Computed values

According to r²SCAN, Ta2ReAu3 (space group P4/mmm, No. 123) has a modulus of elasticity in shear of 53 GPa and a Young's modulus (Y) of 148 GPa.
According to r²SCAN+rVV10, In4Bi3Sb (space group Fm-3m, No. 225) has a B_0 of 24 GPa.